Simulation summary

Task: estimate the PET-OMat-S (machine-learned potential) result for AgInSSe in P3m1, no. 156 (m/n superlattice, m = 3, n = 3).
Answer: formation energy -0.34 eV/atom

Task: estimate the DFT-PBEsol result for AgAuC2O6 in R32, no. 155 (m/n superlattice, m = 2, n = 2).
Answer: formation energy -0.77 eV/atom